Computed values

interstitially incorporated Mn in amorphous SiO2, q = +1, midgap Fermi level, mean over the most stable site in each supercell | r2SCAN (remark: not checked against measurements; a learned potential made the glass) | E_sol (ref. bulk Mn) 1.94 eV | solution energy referenced to the isolated Mn atom -1.28 eV
TiTaN2 [I41/amd], interstitial Ru, an ordered alloy | PBEsol on r2SCAN geometries (remark: not checked against measurements) | dissolution energy of Ru, referenced to bulk Ru 8.41 eV
IrAl [Pm-3m], F trapped at a vacancy of Ir, F next to 6 Al, including the vacancy's formation, F taken from HF with release of H2, removed Ir referred to the pure element | PBEsol on rescaled r2SCAN geometries (remark: not checked against measurements; the real crystal is probably full of vacancies, unlike this ideal one) | solution energy without ZPE correction 1.84 eV | impurity solution energy after r2SCAN zero-point correction 1.76 eV
AlN in the amorphous state, one H2 molecule, deepest energy well in a single cell, centered 2.04 Å from the closest atom of the undisturbed matrix, with a closest contact of 2.19 Å between H and N | rev-vdW-DF2 on r2SCAN+rVV10 geometries (remark: not checked against measurements; a learned potential made the glass; bonds of the glass change; for the intact gas, which may also react with the glass) | energy of solution from the gas phase (negative if energetically favourable) 0.29 eV
MoC [P-6m2], interstitial H atom, ground-state configuration, H adjacent to 3 Mo and 6 C, H2 gas as the H reservoir | r2SCAN (remark: not checked against measurements) | solution energy without ZPE correction 0.57 eV | ZPE-corrected solution energy 0.70 eV
amorphous carbon-doped silicon oxide (SiCOH) with a methyl/Si molar ratio of one third (represented by Si30C10O55H30), one CO2 molecule, deepest energy well in a single cell, centered 3.04 Å from the closest atom of the undisturbed matrix, with a closest contact of 2.82 Å between O and H | PBE0-D3(BJ) on r2SCAN+rVV10 geometries (remark: not checked against measurements; the glass is a bond-switching model) | energy of solution from the gas phase (negative if energetically favourable) -0.41 eV
an extra Mo atom in porous organosilicate glass (SiCOH) with two methyl groups to three Si, charge +2, Fermi level at mid-gap, mean over cells' lowest sites | HSE06 on r2SCAN geometries (remark: not checked against measurements; the glass is a bond-switching model) | solution energy referenced to the isolated Mo atom -0.15 eV
amorphous organosilicate dielectric (SiCOH) with a CH2 bridge fraction of 0.25 (model composition Si32C16O48H32), one NO molecule, deepest energy well in a single cell, centered 2.59 Å from the closest atom of the undisturbed matrix, with a closest contact of 2.57 Å between O and H | r2SCAN+rVV10 (remark: not checked against measurements; the glass is a bond-switching model; the search can miss sites where the gas takes an electron or reacts; a lower site may be missing) | energy of solution from the gas phase (negative if energetically favourable) -0.32 eV | zero-point vibrational energy (ZPVE) correction to the solution energy 0.02 eV
amorphous SiN:H containing 20 at.% hydrogen (modeled as Si44N62H26), one Xe atom, deepest energy well in a single cell, centered 2.87 Å from the closest atom of the undisturbed matrix, with a closest contact of 2.88 Å between Xe and H | r2SCAN on r2SCAN+rVV10 geometries (remark: not checked against measurements; the glass is a bond-switching model) | energy of solution from the gas phase (negative if energetically favourable) -0.10 eV
Al3Sc [Pm-3m], Ti-on-Al substitution, element-rich limits at μi = μi(pure element) or where a vacancy formation energy reaches zero, other compounds neglected | RPBE on r2SCAN geometries (remark: not checked against measurements) | solution energy of Ti under Al-rich conditions, relative to bulk Ti 0.59 eV | solution energy of Ti under Sc-rich conditions, relative to bulk Ti 0.01 eV
interstitially incorporated K in amorphous MgSiO3, q = +1, midgap Fermi level, mean over the most stable site in each supercell | HSE06 on r2SCAN geometries (remark: not checked against measurements; a learned potential made the glass; the glass settled further in some cells) | solution energy referenced to the isolated K atom -3.15 eV
BPSG with an atomic ratio B:P:Si = 3:2:14 (modeled as Si28B6P4O75), one CO2 molecule, deepest energy well in a single cell, centered 2.8 Å from the closest atom of the undisturbed matrix, with a closest contact of 2.82 Å between C and O | r2SCAN on r2SCAN+rVV10 geometries (remark: not checked against measurements; the glass is a bond-switching model) | energy of solution from the gas phase (negative if energetically favourable) -0.17 eV